DFT results

According to r2SCAN+rVV10, the reaction O(surface) + F2(g) → 2 F(surface) + 1/2 O2(g) on initially bare (100) surface of MgO after replacing 8.5 O per nm² with 2 F each (1.41 nm² surface cell) (remark: not checked against measurements; a rebuilt layer, which a real surface needn't reach) has a coverage-averaged reaction energy, 0 → this coverage of -5.53 eV.
According to r2SCAN+rVV10//rev-vdW-DF2, surface decomposition of (CH3)3CNH* to (CH3)3CN* + H* on the Si termination of TaSi2(10-12) (remark: not checked against measurements) has a reaction energy at infinite separation of the adsorbed species of 0.09 eV.
At the a mean-field microkinetic model on rev-vdW-DF2 (worse than guessing on published processes) level, the thermal ALD recipe for Mo3Si on silicon-terminated Mo3Si(110) with Mo(N(CH3)2)4 dosed before SiH4 (doses: 10 Pa for 2 s then 100 Pa for 10 s, with 5 s purges) (remark: this model missed its lab check; growth from the precursor alone may be false; the model has no sink for the precursor's carbon, so any that stays limits growth; saturation is unsure, as dense layers rebuild the surface; no growth of Mo3Si, with solid C favoured; that may be false, as this functional puts deposition too far uphill; the precursor alone deposits more if its residues can form a compound) shows a net per-cycle Mo growth at 100 °C of 0.022 atoms/nm² and a net per-cycle Si growth at 100 °C of 0.044 atoms/nm².
According to PBEsol ΔSCF on r2SCAN+rVV10 geometries, a C atom (in C7H12HfN; bonded to H, 2 C and Hf; one of 5 alike) of the adsorbed product of the step O-Hf(C5H5)(NMe2)2* + H2 → O-HfH(C5H5)(NMe2)* + HNMe2 (earlier: HfCp(NMe2)3 binds at O-H and loses NMe2 as HNMe2) on hydroxylated α-cristobalite SiO2(101) (single silanols, 4.9 OH/nm²) (coverage 0.61 × 10¹⁴ cm⁻²) (remark: not checked against measurements; the product may have lower forms) has a C 1s core-level shift with respect to C bound to H, 2 C and Hf in gas-phase CpHf(NMe2)3 of 0.39 eV.
At the DD-PBE0 on HSE06 geometries level, the point defect Si(N) in gallium nitride (charge 0, spin 1/2, about C1 symmetry, nucleus: Ga with 4 N at 1.93 to 1.95 Å, 4.99 Å from the atom with the most spin) shows an e²qQ/h for ⁶⁹Ga of -6.94 MHz and a ∫(ρ↑ − ρ↓) dV over the atom's Voronoi cell of 0.007 electrons.
According to LAK on r2SCAN geometries, an O atom (bonded to 3 In; to 3 In and 1 Ga without the defect; 3.22 Å from the defect) at an O vacancy holding two H (charge +2; as one H on metal and a hydroxyl; the missing O was bonded to 3 In and 1 Zn; nearest metals In at 2.1 Å, In at 2.1 Å, In at 2.6 Å, Zn at 2.7 Å and In at 3.6 Å) in a-In–Ga–Zn–O with cation ratio In:Ga:Zn = 5:1:3 (remark: such values missed their lab check; a learned potential made the glass; includes a lasting rearrangement of the glass) has an electric quadrupole coupling constant C_Q of the O-17 nucleus of 2.37 MHz.
At the r2SCAN molecular dynamics level, one impact of a neutral 14.3 eV Xe atom on uncovered Pt(111) substrate (polar angle of incidence 45°, impact parameters of 1.84 Å and 1.91 Å with respect to two first-layer Pt atoms, surface temperature 0 K, depth counted downward from the top host atom) (remark: one trajectory, not a mean) shows a slab kinetic energy at 1.3 fs of 0.00 eV, a slab kinetic energy at 16.5 fs of 0.00 eV, a slab kinetic energy at 30.6 fs of 0.00 eV, a slab kinetic energy at 44.8 fs of 0.00 eV, a slab kinetic energy at 59 fs of 0.01 eV and a slab kinetic energy at 73.8 fs of 0.11 eV.
At the ωB97M-V//ωB97X-D3(BJ) level, SiHCl3⁻(g) → SiCl3⁻(g) + H(g) (remark: not checked against measurements) shows a fragmentation energy at 0 K of 1.32 eV.
According to r²SCAN, the point defect Na(B) in cubic boron arsenide (space group F-43m, No. 216) (remark: the spin is unsure) has a N_unpaired (q = +1) of 1, a N_unpaired (q = -1) of 1, a N_unpaired (q = -2) of 0.0 and a Na local moment for q = +1 (PAW sphere) of 0.02 μB.
At the r2SCAN ΔSCF level, a H(i)-P(Si) pair in zinc-blende SiGe (space group F-43m, No. 216) (an ordered alloy, charge 0, atom: Ge with 3 Si at 2.42 Å and 1 P at 2.73 Å, 2.7 Å from the defect) (remark: such values missed their lab check; one k-point can split like atoms by about 0.3 eV) shows a Ge 2p core-level binding energy shift from the defect-free crystal of -0.57 eV, an initial-state component of the germanium 2p XPS chemical shift, referenced to the defect-free host of -0.45 eV and a final-state relaxation contribution to the Ge 2p BE shift from the perfect-lattice value of -0.12 eV.
At the optB88-vdW//rev-vdW-DF2 level, CH3CH(ads) → CH3C(ads) + H(ads) on the Ir(211) surface (remark: the same calculation in rev-vdW-DF2 missed its lab check) shows an energy barrier for the surface reaction from the adsorbed initial state of 0.42 eV.
At the optB86b-vdW on r2SCAN geometries level, dissolved Ag in zirconium (space group P63/mmc, No. 194) (remark: the same calculation in r2SCAN missed its lab check) shows a Q_int (equilibrium, from the most stable site) of 2.53 eV.
At the rev-vdW-DF2 level, the reaction COH* → CO* + H* on Sc/Si-terminated ScSi(010) (axes c < a < b) (remark: the program warned about an electronic state) shows a r(O···H) of the scissile bond in the transition structure of 1.21 Å, a TS imaginary mode frequency with a frozen slab (absolute value) of 1327 cm^-1, a Q_ads^TS (Bader, net) of -1.39 e and a ZPE correction to Ea,fwd of -0.15 eV.
According to r²SCAN, amorphous indium gallium zinc oxide (In:Ga:Zn = 2:1:1 in atomic ratio) with interstitial hydrogen (in charge state -1, bonded as H–O(Zn)(In)2 with O–Zn 1.92 Å and O–In 2.28, 2.33 Å, next O 1.77 Å from H) (remark: a learned potential made the glass; this method's wavenumbers just missed their lab check) has a ν_O-H (harmonic) of 3227 cm^-1, an O-H bond length of 0.991 Å and a QB(H) of 0.62 e.
At the HSE06 on r2SCAN+rVV10 geometries level, a polar o-phase (Pca21) ZrO2 (100) film with 2 layers of metal ions and vacuum on both sides (polarization along c, fluorine substituted for oxygen 2:1 on both surfaces, 2 O replaced per surface per 26 Å² cell) (remark: this method missed its lab check; the k-mesh can miss a band edge) shows an IP (bulk VBM, average of both sides) of 10.50 eV.
At the r2SCAN+rVV10 level, HfO2 in space group Pca2₁ (No. 29) (pinned to the (001) surface mesh of the polar phase at 0% biaxial strain, own lowest-energy film orientation) shows a V/N_cation of 33.10 Å³ and a mean of the two in-plane normal stresses (positive in tension) of 0.1 GPa.
According to B2GP-PLYP-D3(BJ)//ωB97X-D3(BJ), the gas-phase dissociative electron attachment e⁻ + GeMeF → GeF + CH3⁻ (remark: not checked against measurements) has a thermochemical threshold at 0 K of 2.78 eV.
At the ωB97M-V//ωB97X-D3(BJ) level, CoH2F → CoHF + H (gas phase) (remark: not checked against measurements; a ground state's spin is unsure; a species has a lower, rearranged form) shows a bond dissociation energy D_0 of 0.70 eV.
At the transition-state theory on r2SCAN+rVV10 level, the reaction Si-CH3 + HBr → Si-Br + CH4 of one molecule with one Si-CH3 bond in hydrogenated amorphous silicon carbonitride (SiCN:H) with 39% H (modelled as Si36N22C28H54) (at one 1.87 Å bond picked for a low product, with the attacked Si bonded to 2 N and 2 C, and the leaving C to 3 H and 1 Si at angles of 110°, 111° and 113° to the bond) (remark: not checked against measurements; the glass is a bond-switching model; no tunnelling or back reaction) shows a log10 of the frequency factor in s⁻¹ at 900 °C, zero-point term included of 12.8.
According to r2SCAN+rVV10, Y substituting for Hf at the 180° domain wall on (110) in ferroelectric orthorhombic (Pca2_1) Hf0.5Zr0.5O2 (with the tetragonal pattern reversed and the polar layers in register, cations ordered in planes that alternate along c, charge -1, defect at (0.5, 0.5, 0) of the non-polar parent's cell, one defect per 74 Å² of wall, wall moving with oxygen crossing the cation plane) (remark: not checked against measurements; depends on the cell's width) has a DW migration barrier, defect-free, same wall area of 0.245 eV.
At the HSE level, N on O's site in amorphous In-Ga-Zn oxide (In:Ga:Zn = 10:1:1) (at an O site originally bonded to In at 2.09 Å, In at 2.15 Å, In at 2.18 Å) (remark: a learned potential made the glass; not checked against measurements, and a related check on crystals missed; one site in one model) shows a (+1/-1) charge transition level above the VBM of 1.67 eV.
According to r2SCAN+rVV10, the etch step F2(g) → F (on a further Si and a further Si) + F (on the site's own Si), with the surface's Si-Si parted (the first reaction of F2 near the Si-Si dimer bond of (*Si)2(*SiH)SiH) on Si(100)-(2×1), with one H on each dimer atom (1.18 nm² cell) (remark: this method missed its lab check on barriers; another bond may react more easily; no saddle was found) has a forward activation energy, relative to the initial state (IS) of 0.00 eV.
According to B2GP-PLYP-D3(BJ)//ωB97X-D3(BJ), GaF2Cl → GaFCl + F (gas phase) (remark: not checked against measurements) has a bond dissociation energy D_0 of 5.16 eV.
According to HSE06-D3(BJ)//r2SCAN+rVV10 with a ωB97M-V cluster correction, the reaction Ge2H6(g) → GeH3* + GeH3* (dissociative adsorption) at two bonded surface atoms (bare Ge and bare Ge) on otherwise H-terminated Ge(110) (1.36 nm² surface cell) (remark: not checked against measurements) has a ΔE_ads before reaction (negative if bound) of -0.53 eV.